chalcopyrite MgGeP$_{2}$, point defect Bi$_{\mathrm{Mg}}$, 1 out of 10 by DD-RSH-CAM -> computed largest spacing between adjacent energy levels near the Fermi level 0.575 eV, total spin magnetic moment of the cell 0.999 μB, maximum local spin moment 0.198 μB [lab value: undoped MgGeP2 (sphalerite, F-43m): band gap = 2.0 eV]
ordered BeAl$_{0.5}$Ga$_{0.5}$SiN$_{3}$ in P1 by LDA -> computed VBM–CBM gap 4.64 eV
CaMgAgInSe$_{4}$ in I$\bar{4}$ by PBEsol -> directionally averaged hole effective mass (harmonic mean) 0.578 m_0, isotropic shear modulus μ (Hill approximation) 8.61 GPa, Hill Young's modulus E$_{H}$ 24.29 GPa, highest Γ-point phonon frequency of the simulation cell 275.7 cm-1, excess enthalpy over a mechanical mixture of I$\bar{4}$2m Mg$_{2}$AgInSe$_{4}$ and I$\bar{4}$2m Ca$_{2}$AgInSe$_{4}$ -1.397 meV atom⁻¹, Hill-averaged Poisson ratio 0.411
BaMg$_{2}$Sb$_{2}$ in I4/mmm, point defect V$_{\mathrm{Sb}}$[0], supercell size: 45 atoms by r2SCAN (remark: doubtful) -> total spin magnetic moment of the cell 0.202 μB, maximum local spin moment 0.012 μB
Ir$_{4}$AlIn$_{2}$Sn$_{3}$ in P2/m by PBEsol+SOC (remark: doubtful: it includes the strain energy of another functional's geometry) -> enthalpy of formation -0.26 eV per atom
Ag$_{2}$TcBr$_{6}$ in R$\bar{3}$, 2D sheet, 1-layer-thick film by rVV10 -> enthalpy of formation -0.48 eV per atom
ordered In$_{0.125}$Al$_{0.875}$N in Pm, point defect V$_{\mathrm{N}}$[0] (site 3 of 8), supercell size: 32 atoms by mBEEF (remark: doubtful: the moment doesn't fit the electron count, so bands are partly filled on this k-mesh) -> total spin magnetic moment of the cell 0.749 μB, maximum local spin moment 0.069 μB
(001)-oriented Y$_{2}$Ge$_{3}$ surface in Immm, 4.2-Å-thick slab by HSE06 -> vacuum work function 2.56 eV
ZrAsS in Immm, (100) surface, 5.4 Å film by HSE06 -> computed VBM–CBM gap 0.00 eV
W4Te3S5 in Pm by vdW-DF2 -> average DOS within approximately ±0.4 eV of the Fermi level 0.258 states/eV per atom
AgSeO3, neutral Vac_{Se} in a sheet, 20-atom cell by PBEsol -> thickness t measured between outermost atomic centres 5.045 angstrom, average nearest-neighbor outward relaxation at the defect site 0.105 angstrom, largest displacement of a host atom 0.949 angstrom
Fe$_{3}$Pt$_{4}$PdNi$_{4}$ in Pm, point defect V$_{\mathrm{Ni}}$[0] (next to 4 Fe, 4 Ni, 2 Pd and 2 Pt), supercell size: 24 atoms by PBEsol -> average nearest-neighbor outward relaxation at the defect site -0.010 angstrom, largest displacement of a host atom 0.082 angstrom